Computed values

formula  symmetry  system  functional  vacuum work function [eV]
Hf2Ni2Zn3  C2/m  (001) surface, 11.6 Å film  PBEsol  4.18
Pd8Al  -  (001)-oriented film, about 8 Å thick  HSE06  4.97
Sc4Rh2CoPd(10-10) slab  R-3m, no. 166  5.2 Å film  r2SCAN  3.44
Hf2TaSe4Te2  C2/m, no. 12  atomically thin sheet, 1 layer  r2SCAN+D3(BJ)  4.81
Ag2Cu7(100) slab  C2/m, no. 12  20.8 Å film  PBEsol  4.53
BaCaZnIn(110) slab  F-43m, no. 216  5.5 Å film  HSE06  2.52
HfPt3Pd4(010) slab  Immm, no. 71  9.9 Å film  r2SCAN+SOC  4.86
Ca2CuFeO3Se(100) slab  P4/nmm, no. 129  7.6 Å film  r2SCAN  3.64
Ir2Rh  -  (001)-oriented film, about 11 Å thick, with Au for the outermost Rh  PBEsol  5.59
Ca4AuSnN2(010) slab  Amm2, no. 38  5.2 Å film  HSEsol  3.08
MgZrNi2  -  (010)-oriented film, about 10 Å thick (on the ordered crystal's own axes), with Cd for the outermost Mg  HSE06  3.90
YScAu2Ge2  P3m1  (11-20) surface, 6.5 Å film  HSE06  4.31